Calculated properties

| Compound | Symmetry | System | Method | Remark | Isotropic ¹⁷⁷Hf hyperfine coupling a [MHz] | Axial ¹⁷⁷Hf hyperfine coupling b (A∥ = a + 2b) [MHz] |
|---|---|---|---|---|---|---|
| monoclinic hafnium oxide | P21/c | pair made of hafnium-site lanthanum and a hydrogen interstitial, charge -1, spin 1/2, about C1 symmetry, nucleus: Hf with 7 O at 2.03 to 2.26 Å and 1 H at 2.37 Å, with the most spin | r²SCAN on HSE06 geometries | hardly checked against measurements for such a metal; this charge is never the stable one; the orbital term is left out, and may be large; the isotropic part lacks core polarization | -20.2 | 5.51 |